Simulation summary

amorphous HfO<sub>2</sub> surface with an OH density of 6.7 nm⁻², reaction [C4H9S]* + HfCpCl3 → Cl* + [C4H9S]Hf(C5H5)Cl2 (HfCpCl3 = trichloro(cyclopentadienyl)hafnium) at a full inhibitor layer of butanethiol (bound by BuSH + OH* → C4H9S* + H2O; 3.3 per nm²), less one molecule per cell,, 1.19 nm² supercell, gas pressure 10 Pa; transition-state theory on ωB97M-V//r2SCAN+rVV10 (remark: not checked against measurements; an unconfirmed saddle; one patch of a glass that a learned potential made; with estimated vibrations); log10 of the rate constant from the adsorbed state in s⁻¹ at 250 °C: -1.2